DFT results

1. m-hafnium oxide, F_O-Nb_Hf, charge 0, spin 1, on the O site with 3 Hf at a mean 2.08 Å, about C1 symmetry, nucleus: O with 3 Hf at 2.12 to 2.24 Å and 1 Nb at 2.21 Å, 2.21 Å from the atom with the most spin: HSE06 ¹⁷O HFC principal value Aii (lowest in magnitude) 1.00 MHz, ¹⁷O HFC principal value Aii (second largest in magnitude) 4.11 MHz, principal component of A(¹⁷O) with the largest absolute value -4.25 MHz, core correction A1c to the ¹⁷O Fermi-contact hyperfine coupling 1.31 MHz
2. orthorhombic IrSi (iridium monosilicide) (space group Pnma), Cu diffusion via vacancies, substitutional on the Si site, paired with a Si vacancy, b < a < c setting: optB86b-vdW on r2SCAN geometries (remark: not checked against measurements) solute–vacancy binding energy (positive = attractive) 0.24 eV
3. wurtzite GaN (space group P63mc), Mn on Ga's site next to a vacancy of Ga, in its lowest form at each charge: r2SCAN (remark: the spin is unsure; not checked against measurements) minimum eigenvalue of the elastic dipole tensor P(q = -1), electron chemical potential at the VBM (positive for a defect that expands the host) -2.4 eV, intermediate principal component of the defect elastic dipole in charge state -1, Fermi energy at the valence-band maximum, positive for a defect that expands the host 2.2 eV, P1 in the -1 charge state for EF = Ev (elastic dipole principal values ordered P1 ≥ P2 ≥ P3, positive for dilatation of the crystal) 6.0 eV
4. gaseous CrO2(NMe2)2, name: bis(dimethylamido)dioxochromium: ωB97M-V//ωB97X-D3(BJ) (remark: not checked against measurements; the double hybrid and the other functionals disagree) vertical electron affinity 1.35 eV, adiabatic electron affinity 2.25 eV, VDE (anion) 2.89 eV